First-principles data

CaNiCuSi [P-6m2] by r2SCAN -> heat of formation -0.45 eV/atom